Computed values

monoclinic HfO2 (space group P21/c), Os on Hf's site, net spin 3 μB at charge +1 and 2 μB at charge 0 by r2SCAN meta-GGA -> configuration coordinate displacement ΔQ for the +1/0 transition 1.56 amu^½ Å, largest shift in atomic position between the relaxed +1 and 0 charge states 0.13 Å